Calculated properties

## Li3 Ni1 O8 P2 (C2/m)
r²SCAN+U results
states at the Fermi level per eV per atom of its element (Ni 3d): 0.39
states at the Fermi level per eV per atom of its element (P 3p): 0.006
states at the Fermi level per eV per atom of its element (O 2p): 0.28

## CaSc2Zn3 intermetallic (P4/mmm)
r²SCAN results
states at the Fermi level per eV per atom of its element (Ca 3d): 0.54
states at the Fermi level per eV per atom of its element (Sc 3d): 1.09
states at the Fermi level per eV per atom of its element (Zn 3d): 0.013

## Hf (Cmcm)
r²SCAN results
states at the Fermi level per eV per atom of its element (Hf 5d): 0.81

## Cu1 Sb1 Se1 (Pnma)
r²SCAN results
states at the Fermi level per eV per atom of its element (Cu 3d): 0.015
states at the Fermi level per eV per atom of its element (Sb 5s): 0.001
states at the Fermi level per eV per atom of its element (Sb 5p): 0.020
states at the Fermi level per eV per atom of its element (Se 4p): 0.024

## SrMgPdAg intermetallic (R3m)
r²SCAN results
states at the Fermi level per eV per atom of its element (Sr 4d): 0.49
states at the Fermi level per eV per atom of its element (Pd 4d): 0.12
states at the Fermi level per eV per atom of its element (Ag 4d): 0.026

## Ti4NiAl11 intermetallic (P4mm)
r²SCAN results
states at the Fermi level per eV per atom of its element (Ti 3d): 0.77
states at the Fermi level per eV per atom of its element (Ni 3d): 0.42
states at the Fermi level per eV per atom of its element (Al 3p): 0.10

## Sc2FeGa intermetallic (P4/mmm)
r²SCAN results
states at the Fermi level per eV per atom of its element (Sc 3d): 0.51
states at the Fermi level per eV per atom of its element (Fe 3d): 1.37
states at the Fermi level per eV per atom of its element (Ga 4s): 0.023
states at the Fermi level per eV per atom of its element (Ga 4p): 0.27

## Mn2FeRuN4 (P1)
r²SCAN results
states at the Fermi level per eV per atom of its element (Mn 3d): 0.50
states at the Fermi level per eV per atom of its element (Fe 3d): 0.85
states at the Fermi level per eV per atom of its element (Ru 4d): 0.75
states at the Fermi level per eV per atom of its element (N 2p): 0.19

## HfAgAu intermetallic (I4mm)
r²SCAN results
states at the Fermi level per eV per atom of its element (Hf 5d): 0.63
states at the Fermi level per eV per atom of its element (Ag 4d): 0.036
states at the Fermi level per eV per atom of its element (Au 5d): 0.057

## Sc2AgAu intermetallic (P4/mmm)
r²SCAN results
states at the Fermi level per eV per atom of its element (Sc 3d): 0.84
states at the Fermi level per eV per atom of its element (Ag 4d): 0.073
states at the Fermi level per eV per atom of its element (Au 5d): 0.082

## La2MgCu (P4/mmm)
r²SCAN results
states at the Fermi level per eV per atom of its element (La 5d): 1.64
states at the Fermi level per eV per atom of its element (La 4f): 0.13
states at the Fermi level per eV per atom of its element (Cu 3d): 0.23

## Sc3Rh4Al intermetallic (R-3m)
r²SCAN results
states at the Fermi level per eV per atom of its element (Sc 3d): 0.17
states at the Fermi level per eV per atom of its element (Rh 4d): 0.092
states at the Fermi level per eV per atom of its element (Al 3p): 0.25

## cesium rubidium cadmium fluoride (Cs2RbCdF6) (Fm-3m)
r²SCAN results
states at the Fermi level per eV per atom of its element (Cd 4d): 1.04
states at the Fermi level per eV per atom of its element (F 2p): 0.73

## Mg5Rh2Ir intermetallic (I4/mmm)
r²SCAN results
states at the Fermi level per eV per atom of its element (Rh 4d): 0.33
states at the Fermi level per eV per atom of its element (Ir 5d): 0.34

## LaY3Pd12 intermetallic (P4/mmm)
r²SCAN results
states at the Fermi level per eV per atom of its element (La 5d): 0.38
states at the Fermi level per eV per atom of its element (La 4f): 0.027
states at the Fermi level per eV per atom of its element (Y 4d): 0.32
states at the Fermi level per eV per atom of its element (Pd 4d): 0.088

## yttrium cobalt germanide (Y2CoGe) (Amm2)
r²SCAN results
states at the Fermi level per eV per atom of its element (Y 4d): 0.47
states at the Fermi level per eV per atom of its element (Co 3d): 0.72
states at the Fermi level per eV per atom of its element (Ge 4s): 0.005
states at the Fermi level per eV per atom of its element (Ge 4p): 0.49

## scandium iron cobalt carbide (ScFeCo2C) (P4/mmm)
r²SCAN results
states at the Fermi level per eV per atom of its element (Sc 3d): 0.057
states at the Fermi level per eV per atom of its element (Fe 3d): 0.46
states at the Fermi level per eV per atom of its element (Co 3d): 0.50
states at the Fermi level per eV per atom of its element (C 2p): 0.19

## lanthanum nickel gallium silicide (La2NiGaSi2) (Imm2)
r²SCAN results
states at the Fermi level per eV per atom of its element (La 5d): 0.64
states at the Fermi level per eV per atom of its element (La 4f): 0.064
states at the Fermi level per eV per atom of its element (Ni 3d): 0.50
states at the Fermi level per eV per atom of its element (Ga 4s): 0.030
states at the Fermi level per eV per atom of its element (Ga 4p): 0.29
states at the Fermi level per eV per atom of its element (Si 3p): 0.26

## Bi2Ta6O19 (P63/mcm)
r²SCAN results
states at the Fermi level per eV per atom of its element (Bi 6s): 0.038
states at the Fermi level per eV per atom of its element (Bi 6p): 0.001
states at the Fermi level per eV per atom of its element (Ta 5d): 0.002
states at the Fermi level per eV per atom of its element (O 2p): 0.011

## nickel platinum germanide (Ni6Pt2Ge) (C2/m)
r²SCAN results
states at the Fermi level per eV per atom of its element (Ni 3d): 1.02
states at the Fermi level per eV per atom of its element (Pt 5d): 0.57
states at the Fermi level per eV per atom of its element (Ge 4s): 0.068
states at the Fermi level per eV per atom of its element (Ge 4p): 0.21

## Au1 S1 Te2 Y4 (P2/m)
r²SCAN+rVV10 results
states at the Fermi level per eV per atom of its element (Y 4d): 0.85
states at the Fermi level per eV per atom of its element (Au 5d): 0.066
states at the Fermi level per eV per atom of its element (Te 5s): 0.005
states at the Fermi level per eV per atom of its element (Te 5p): 0.12
states at the Fermi level per eV per atom of its element (S 3p): 0.042

## Ba12MgAu6 (Im-3)
r²SCAN results
states at the Fermi level per eV per atom of its element (Ba 5d): 1.05
states at the Fermi level per eV per atom of its element (Au 5d): 0.035

## As4 Ni1 Pd3 Ti2 Zr1 (Pm)
r²SCAN results
states at the Fermi level per eV per atom of its element (Zr 4d): 0.19
states at the Fermi level per eV per atom of its element (Ti 3d): 0.31
states at the Fermi level per eV per atom of its element (Ni 3d): 0.13
states at the Fermi level per eV per atom of its element (Pd 4d): 0.073
states at the Fermi level per eV per atom of its element (As 4s): 0.003
states at the Fermi level per eV per atom of its element (As 4p): 0.068

## lanthanum nickel copper phosphide (LaNiCuP2) (I-4m2)
r²SCAN results
states at the Fermi level per eV per atom of its element (La 5d): 0.42
states at the Fermi level per eV per atom of its element (La 4f): 0.12
states at the Fermi level per eV per atom of its element (Ni 3d): 0.67
states at the Fermi level per eV per atom of its element (Cu 3d): 0.13
states at the Fermi level per eV per atom of its element (P 3p): 0.41